DFT results

With PET-MAD-S 1.6 (machine-learned potential), we obtain for the (100) facet of platinum germanide Pt8Ge (I4/mmm) (8.3 Å film) a specific surface energy of 1.60 J/m2.
With vdW-DF, we obtain for the Mo-Ir-Cu-Al compound MoIr4Cu3Al4 (C2) a DOS near EF (about ±0.4 eV) of 0.492 states/eV per atom.
With DFT-LDA, we obtain for full-Heusler Ru2SiTi (remark: doubtful: it includes the strain energy of another functional's geometry) a formation enthalpy of -0.91 eV atom⁻¹.
With r2SCAN meta-GGA, we obtain for the (100) facet of titanium nickel germanide TiNiGe2 (P4/nmm) (7.4 Å film) an electron work function of 4.43 eV.
As measured, Na (Im-3m) has a C11 of 7.39 GPa (single crystal, 299 K, low reliability), a C12 of 6.1 GPa (bcc, single crystal, 298 K) and a C44 of 4.2 GPa (bcc). Calculations on sodium (Na) (Im-3m) with DFT (PBEsol) yield a DOS near EF (about ±0.4 eV) of 0.459 states/eV per atom, an elastic tensor component C11 of 7.94 GPa, an elastic tensor component C12 of 7.83 GPa and an elastic tensor component C44 of 7.24 GPa.
Calculations on Hf7C3 (R-3m) with HSE06 hybrid DFT yield a DOS near EF (about ±0.4 eV) of 0.403 states/eV per atom.
With DFT (PBEsol), we obtain for a neutral Cd-on-Te antisite (CdTe) (next to 4 Cd and 2 Mg) in magnesium cadmium telluride MgCdTe2 (C2/m) (48-atom cell) a DOS near EF (about ±0.4 eV) of 0.120 states/eV per atom.
Calculations on the (10-10) surface of La6AuAg2 (P-3m1) (9.4 Å film) with DFT (PBEsol) yield a computed E_gap of 0.00 eV.
With PET-OMat-S (machine-learned potential), we obtain for Cd at the In position (CdIn) in Zr-In-Sn compound Zr2InSn (P4/mmm) (1 in 8) a substitution energy E_sub of 0.17 eV.
Calculations on neutral interstitial He (He_i) in Pd-Cu-Bi compound Pd9CuBi2 (P4/mmm) (24-atom cell) with r2SCAN meta-GGA yield a max. displacement of host atoms of 0.551 Å.
With r2SCAN meta-GGA, we obtain for the barium yttrium oxide Ba4YO5 (I4) a unit-cell edge length a of 8.475 Å, a lattice constant c of 5.466 Å, a density ρ of 6.076 g/cm³, an average nearest-neighbor distance of 2.436 Å and an average distance d_avg from Y to the 5 nearest atoms of 2.297 Å.
With DFT (PBEsol), we obtain for the (10-11) facet of Nb-Mn compound Nb6Mn7 (R-3m) (4.1 Å film) an electron work function of 3.84 eV.
With HISS+SOC, we obtain for a 2D sheet of AsBrCdHg (Pmma) (2 layers) a computed direct band gap of 2.416 eV.
With SCAN+rVV10, we obtain for the (100) facet of silver zinc phosphate (AgZnPO4) (I-4) (7.7 Å film) (remark: doubtful: it includes the strain energy of another functional's geometry) a specific surface energy of 0.74 J/m2.
With r2SCAN meta-GGA, we obtain for the (100) surface of KLiZnTe2 (I-4m2) (8.7 Å film) a specific surface energy of 0.32 J/m2.
Calculations on the strontium lanthanum rhodium antimonide Sr2LaRh4Sb3 (P-4m2) with r2SCAN meta-GGA yield a DOS near EF (about ±0.4 eV) of 0.609 states/eV per atom.
With r2SCAN meta-GGA, we obtain for the Ti-Mo-Ru compound Ti4MoRu3 (P4/mmm) a unit-cell edge length a of 3.075 Å and a lattice constant c of 12.46 Å.
Calculations on the (110) facet of Ti-V compound TiV2 (I4/mmm) (10.7 Å film) with HSE06 hybrid DFT yield a computed E_gap of 0.00 eV.
With MACE-MPA-0 (machine-learned potential), we obtain for Cd7HgSe7Te (P3m1) a G_Hill of 13.17 GPa, a Hill-averaged Young's modulus of 35.45 GPa, an elastic tensor component C11 of 56.91 GPa, an elastic tensor component C12 of 32.62 GPa, an elastic tensor component C13 of 25.09 GPa and an elastic tensor component C33 of 66.71 GPa.
Calculations on Mo4Se5Te3 (Cm) with B3LYP yield a computed largest eigenvalue gap in the neighborhood of the Fermi level of 1.606 eV and a computed HOMO-LUMO energy gap ΔEHL of 1.606 eV.
With MS-B86bl, we obtain for a neutral Ga-on-Ir antisite (GaIr) (site 3 of 3) in Ca-Ir-Zn-Ga compound Ca2Ir4ZnGa3 (P-4m2) (30-atom cell) a DOS near EF (about ±0.4 eV) of 0.442 states/eV per atom.
Calculations on the yttrium cobalt germanide YCoGe2 (Cmcm) with DFT-LDA yield a DOS near EF (about ±0.2 eV) of 0.494 states/eV per atom.
With DFT-LDA, we obtain for a neutral Bi-on-Mg antisite (BiMg) (site 3 of 5) in Mg-In-Bi compound Mg14InBi (P4/mmm) (32-atom cell) a DOS near EF (about ±0.4 eV) of 0.389 states/eV per atom.
Calculations on the (100) facet of strontium rhodium palladium phosphide SrRhPdP2 (I-4m2) (6.2 Å film) with HSE06 hybrid DFT yield an electron work function of 3.69 eV.
With MS1, we obtain for the (10-10) facet of Rh-Pd-In compound RhPd2In6 (P-3m1) (7.8 Å film) an electron work function of 4.14 eV.
With DFT (PBEsol), we obtain for Zn substituting for Pt in YPtPdIn (F-43m) (1 in 8) a substitution energy E_sub of 1.16 eV.
With DFT (PBEsol), we obtain for the (001) facet of Hf-Pt compound HfPt2 (I4/mmm) (13.0 Å film) a specific surface energy of 1.93 J/m2.
Calculations on a neutral vacant O site (VO) (next to 1 Hf, 1 Nb and 1 Ti) in hafnium niobium titanium oxide HfNbTi2O8 (C222) (36-atom cell) with r2SCAN meta-GGA yield a DOS near EF (about ±0.4 eV) of 0.373 states/eV per atom, an electron spin polarization in an energy window around EF of 56.27 %, a total spin magnetic moment of the cell of 2.775 μ_B and a highest spin moment of any atom of 0.348 μ_B.
Calculations on the (001) surface of RbSbO2 (C2/c) (9.3 Å film) with r2SCAN meta-GGA yield an electron affinity (EA) of 2.00 eV.
Calculations on Ta substituting for Hf in HfCo2Al (Fm-3m) (1 in 8) with DFT (PBEsol) yield a unit-cell edge length a of 5.955 Å, an average bond length at the dopant site (8 nearest neighbors) of 2.530 Å and a lattice volume change on a per-atom basis of -0.426 %.
With PET-OMat-S (machine-learned potential), we obtain for the cadmium mercury zinc telluride Cd3HgZn2Te6 (P3m1) an elastic tensor component C44 of 13.37 GPa and a Poisson's ratio (Hill) of 0.319.
Calculations on the (010) facet of Ca6FO5 (C2/m) (5.1 Å film) with HSE06 hybrid DFT yield an electron work function of 2.34 eV.